TaWMo4RuIr (space group Pmm2); HSE06 hybrid DFT; formation energy: -0.07 eV atom⁻¹
Ba₂Zr₂O₅ (space group P4/mmm); DFT-LDA (remark: doubtful: it includes the strain energy of another functional's geometry); formation energy: -3.30 eV atom⁻¹
MoSnPtS₆ (space group P3m1); rev-vdW-DF2; formation energy: -0.52 eV atom⁻¹
CoAu4Ni2Cu (space group P4mm); DFT (PBEsol); formation energy: 0.10 eV atom⁻¹